Calculated properties

crystal & case & method & remark & result \\
\hline
aqueous-phase F⁻ attack that cleaves the Si–N bond of the SiN_x model cluster SiF$_3$-NHSiH$_3$ & plus 4 explicit H2O, etchant conc. 1 M, proceeding associatively & ωB97M-V/SMD//B3LYP-D4 & this method missed its lab check & ΔG$_{RC}$ relative to isolated reactants (T = 25 °C) 16.3 kJ/mol; free energy of the Si–F bond-forming transition state TS1 relative to the isolated reactants at 25 °C 21.7 kJ/mol; Gibbs free energy at 25 °C of adduct intermediate Int1 referenced to the infinitely separated reactants -36.9 kJ/mol; G$_{rel}$(TS2) at 25 °C (Si–O bond making, isolated reactants = 0) -5.8 kJ/mol; ΔG(separated reactants → adduct Int2) at 25 °C -8.2 kJ/mol; ΔG(TS3, 2 H transfers) vs. separated reactants at 25 °C 8.9 kJ/mol \\
the aqueous cleavage of the Si-O bond of Si(OH)3-OSi(OH)3 (a cluster model of SiO2) by HF & 2 further explicit waters, etchant at 1 mol/L, associative path & LC-ωPBE-D3(BJ)/SMD//B3LYP-D4 & this method missed its lab check & ΔG$_{RC}$ relative to isolated reactants (T = 25 °C) 14.3 kJ/mol; ΔG‡(TS1) vs. separated reactants (Si–F formation + H transfer, 25 °C) 60.8 kJ/mol; Gibbs free energy at 25 °C of adduct intermediate Int1 referenced to the infinitely separated reactants 43.8 kJ/mol; ΔG(separated reactants → adduct Int2) at 25 °C 40.8 kJ/mol; free energy of the third transition state (Si-O bond breaking) with respect to the isolated reactants at 25 °C 44.2 kJ/mol; G$_{rel}$ of the product complex (25 °C, reference: infinitely separated reactants) 16.3 kJ/mol \\
the aqueous oxidation of the Ge-H bond of Ge(SiH3)2(OH)-H (a cluster model of SiGe) by H2O2 & 3 further explicit waters, etchant at 1 mol/L, multistep oxidation & r2SCAN-D4/SMD//B3LYP-D4 & this method missed its lab check & ΔG$_{RC}$ relative to isolated reactants (T = 25 °C) 15.1 kJ/mol; Gibbs energy change at 25 °C on going from the separated reactants to transition state 1 (Ge-O formation accompanied by 3 H transfers) 85.5 kJ/mol; Gibbs free energy of the intermediate (adduct) relative to the separated reactants at 25 °C 75.0 kJ/mol; relative Gibbs energy of TS2 at 25 °C (forming H–O, breaking Ge–H and O–O, separated reactants = 0) 114.2 kJ/mol; G$_{rel}$ of the product complex (25 °C, reference: infinitely separated reactants) -365.4 kJ/mol \\
aqueous oxidation of the Ge-Ge bond of GeH3-GeH3 (a cluster model of germanium) by H2O2 with HCl & 3 more explicit waters, c(etchant) = 1 mol/L, etchant preassembled, oxidation in one step & r2SCAN-D4/SMD//B3LYP-D4 & this method missed its lab check & ΔG$_{RC}$ relative to isolated reactants (T = 25 °C) 26.2 kJ/mol; ΔG‡ relative to separated reactants for 2 Ge-O bonds forming, Ge-Ge bond breaking, O-O bond breaking and H transfer, 25 °C 99.0 kJ/mol; G$_{rel}$ of the product complex (25 °C, reference: infinitely separated reactants) -333.8 kJ/mol \\
cleavage of the Si–O bond in Si(OH)$_3$-OH by OH⁻ in aqueous solution & etchant 1 mol dm⁻³, 1 additional explicit solvent water, associative mechanism & r2SCAN-D4/SMD//B3LYP-D4 & this method missed its lab check; with so few waters the separated reactants lie too high, so the etchant seems too reactive & ΔG$_{RC}$ relative to isolated reactants (T = 25 °C) -31.7 kJ/mol; ΔG‡(TS1) vs. separated reactants (Si–O formation + H transfer, 25 °C) 17.4 kJ/mol; Gibbs free energy of the intermediate (adduct) relative to the separated reactants at 25 °C -12.8 kJ/mol; free-energy change from the separated reactants to the second transition state (Si–O bond scission accompanied by hydrogen transfer) at 25 °C 17.1 kJ/mol; G$_{rel}$ of the product complex (25 °C, reference: infinitely separated reactants) -30.6 kJ/mol \\
the aqueous cleavage of the Al-N bond of AlCl2(H2O)-NHAl(OH)2(H2O) (a cluster model of AlN) by H2O2 (keeping its O-O bond) & 3 further explicit waters, etchant at 1 mol/L, a path on which the metal first binds the new group & ωB97M-V/SMD//B3LYP-D4 & this method missed its lab check; includes the metal's uptake of water; the metal may hold too few waters; forms with a further bridge, which can be much lower, were left out & ΔG$_{RC}$ relative to isolated reactants (T = 25 °C) -21.2 kJ/mol; ΔG‡(TS1) vs. separated reactants (Al–O formation + H transfer, 25 °C) 13.3 kJ/mol; G(intermediate) − G(separated reactants) at 25 °C (bond intact, new non-aqua ligand on the metal) 0.0 kJ/mol; G$_{rel}$(TS2) at 25 °C (Al–N bond rupture, isolated reactants = 0) 55.7 kJ/mol; G$_{rel}$ of the product complex (25 °C, reference: infinitely separated reactants) -55.1 kJ/mol \\
breaking of the Si-O bond in a cluster model of SiO$_2$, SiF$_3$-OSi(OH)$_3$, on reaction with H$_3$PO$_4$ in the aqueous phase & no further explicit waters, etchant at 1 mol/L, associative path & LC-ωPBE-D3(BJ)/SMD//B3LYP-D4 & this method missed its lab check & ΔG$_{RC}$ relative to isolated reactants (T = 25 °C) 9.9 kJ/mol; free energy of the Si–O bond-forming transition state TS1 relative to the isolated reactants at 25 °C 17.8 kJ/mol; Gibbs free energy at 25 °C of adduct intermediate Int1 referenced to the infinitely separated reactants 8.0 kJ/mol; ΔG(separated reactants → adduct Int2) at 25 °C 45.0 kJ/mol; free energy of the third transition state (Si-O bond breaking) with respect to the isolated reactants at 25 °C 57.4 kJ/mol; G$_{rel}$ of the product complex (25 °C, reference: infinitely separated reactants) 35.1 kJ/mol \\
the aqueous cleavage of the Si-O bond of SiH(SiH3)2-OH (a cluster model of silicon) by OH⁻ & 3 further explicit waters, etchant at 1 mol/L, associative path & DLPNO-CCSD(T)/CBS//B3LYP-D4 plus ωB97M-V/SMD solvation & this method missed its lab check & ΔG$_{RC}$ relative to isolated reactants (T = 25 °C) -17.1 kJ/mol; free energy of the Si–O bond-forming transition state TS1 relative to the isolated reactants at 25 °C 39.5 kJ/mol; Gibbs free energy of the intermediate (adduct) relative to the separated reactants at 25 °C 18.9 kJ/mol; free-energy change from the separated reactants to the second transition state (Si–O bond scission accompanied by hydrogen transfer) at 25 °C 39.9 kJ/mol; G$_{rel}$ of the product complex (25 °C, reference: infinitely separated reactants) -16.9 kJ/mol \\
aqueous reaction of water with the HfO$_2$ model cluster HfF$_3$-OHf(OH)$_3$ that breaks the Hf–O bond & extra explicit H2O: 3, medium: pure water, reaction: hydrolysis & ωB97M-V/C-PCM//B3LYP-D4 & this method missed its lab check; includes the metal's uptake of water; the metal may hold too few waters; forms with a further bridge, which can be much lower, were left out & ΔG$_{RC}$ relative to isolated reactants (T = 25 °C) -188.4 kJ/mol; activation free energy ΔG‡ for breaking the Hf-O bond at 25 °C (referenced to infinitely separated reactants) -112.7 kJ/mol; G$_{rel}$ of the product complex (25 °C, reference: infinitely separated reactants) -138.8 kJ/mol \\
the aqueous cleavage of the Hf-O bond of Hf(OSiH3)2(OH)-OSiH3 (a cluster model of a silicate of Hf) by HF & 3 further explicit waters, etchant at 1 mol/L, a path on which the metal first binds the new group & LC-ωPBE-D3(BJ)/SMD//B3LYP-D4 & this method missed its lab check; includes the metal's uptake of water; the metal may hold too few waters; forms with a further bridge, which can be much lower, were left out & ΔG$_{RC}$ relative to isolated reactants (T = 25 °C) -55.3 kJ/mol; free energy of the Hf–F bond-forming transition state TS1 relative to the isolated reactants at 25 °C -8.3 kJ/mol; Gibbs free energy of the first intermediate (bond intact, new non-water ligand on the metal) relative to the separated reactants at 25 °C -83.4 kJ/mol; Gibbs free energy change from the isolated reactants to the second transition state (involving 3 H transfers) at 25 °C -55.8 kJ/mol; relative free energy of the bond-intact second intermediate bearing a new non-aqua ligand on the metal (25 °C, sum of isolated reactants set to zero) -58.1 kJ/mol; free energy of the third transition state (Hf-O bond breaking) with respect to the isolated reactants at 25 °C -21.4 kJ/mol \\
H$_3$PO$_4$-assisted hydrolysis of the Si–N bond in the SiBN cluster model Si(OH)$_3$-NHBH$_2$ in aqueous solution & direct reaction in 1 M etchant without forming an adduct, 3 extra explicit solvent waters & PBE0-D3(BJ)/SMD//B3LYP-D4 & this method missed its lab check & ΔG$_{RC}$ relative to isolated reactants (T = 25 °C) 9.1 kJ/mol \\
Ge-Ge bond cleavage by HF in the germanium cluster model Ge(GeH$_3$)(OH)F-GeH$_3$ in water & plus 3 explicit H2O, etchant conc. 1 M, proceeding associatively & LC-ωPBE-D3(BJ)/SMD//B3LYP-D4 & this method missed its lab check & ΔG$_{RC}$ relative to isolated reactants (T = 25 °C) 22.4 kJ/mol; Gibbs free energy at 25 °C of adduct intermediate Int1 referenced to the infinitely separated reactants 36.2 kJ/mol; Gibbs energy change from the separated reactants to transition state 2 (Ge–Ge bond scission) at 25 °C 158.2 kJ/mol; Gibbs free energy of the second intermediate (bond cleaved, new group on the central atom) relative to the separated reactants at 25 °C 144.4 kJ/mol; G$_{rel}$ of the product complex (25 °C, reference: infinitely separated reactants) 5.3 kJ/mol \\
Si-Si bond oxidation by H$_2$SO$_5$ in water (silicon cluster model SiH(OH)$_2$-SiH$_3$) & 3 more explicit waters, c(etchant) = 1 mol/L, etchant preassembled, oxidation in one step & PBE0-D3(BJ)/SMD//B3LYP-D4 & this method missed its lab check & ΔG$_{RC}$ relative to isolated reactants (T = 25 °C) 10.7 kJ/mol; ΔG$_{TS}$ relative to separated reactants, 2 Si-O bond formations, Si-Si scission, O-O scission and transfer of 3 H, 25 °C 74.5 kJ/mol; G$_{rel}$ of the product complex (25 °C, reference: infinitely separated reactants) -523.7 kJ/mol \\
Si–Si bond cleavage in Si(OH)$_3$-Si(SiH$_3$)$_2$GeH$_3$ (SiGe cluster model) by H2O in aqueous solution & pure water, 3 explicit water molecules added, via the associative pathway & LC-ωPBE-D3(BJ)/SMD//B3LYP-D4 & this method missed its lab check & ΔG$_{RC}$ relative to isolated reactants (T = 25 °C) 7.0 kJ/mol; free energy of the Si–O bond-forming transition state TS1 relative to the isolated reactants at 25 °C 60.6 kJ/mol; Gibbs free energy at 25 °C of adduct intermediate Int1 referenced to the infinitely separated reactants 49.9 kJ/mol; Gibbs energy change from the separated reactants to transition state 2 (Si–Si bond scission) at 25 °C 86.9 kJ/mol; Gibbs free energy of the second intermediate (bond cleaved, new group on the central atom) relative to the separated reactants at 25 °C 69.7 kJ/mol; free energy of the H-transfer transition state TS3 relative to the isolated reactants at 25 °C 80.7 kJ/mol \\
cleavage of the Si–Si bond in the Si cluster model Si(OH)$_3$-Si(SiH$_3$)$_3$ by aqueous OH⁻ & plus 3 explicit H2O, etchant conc. 1 M, proceeding associatively & r2SCAN-D4/SMD//B3LYP-D4 & this method missed its lab check & ΔG$_{RC}$ relative to isolated reactants (T = 25 °C) -25.5 kJ/mol; ΔG‡(TS1) vs. separated reactants (Si–O formation + H transfer, 25 °C) 32.9 kJ/mol; Gibbs free energy at 25 °C of adduct intermediate Int1 referenced to the infinitely separated reactants 6.2 kJ/mol; Gibbs free energy of the second intermediate (bond cleaved, new group on the central atom) relative to the separated reactants at 25 °C -55.8 kJ/mol; free energy of the H-transfer transition state TS3 relative to the isolated reactants at 25 °C -47.1 kJ/mol; G$_{rel}$ of the product complex (25 °C, reference: infinitely separated reactants) -98.4 kJ/mol \\
the aqueous cleavage of the Al-Sb bond of AlCl2(H2O)-SbH2 (a cluster model of AlSb) by OH⁻ & 3 further explicit waters, etchant at 1 mol/L, hydrolysis & PBE0-D3(BJ)/SMD//B3LYP-D4 & this method missed its lab check; includes the metal's uptake of water; the metal may hold too few waters & ΔG$_{RC}$ relative to isolated reactants (T = 25 °C) -78.8 kJ/mol; Gibbs energy of the first transition state relative to the separated reactants, Al-Sb breaks, 25 °C -50.7 kJ/mol; Int free energy relative to the separate reactants at 25 °C (bond broken, no new non-water group on the metal) -75.6 kJ/mol; Gibbs free energy change from the isolated reactants to the second transition state (hydrogen transfer) at 25 °C -71.2 kJ/mol; G$_{rel}$ of the product complex (25 °C, reference: infinitely separated reactants) -135.4 kJ/mol \\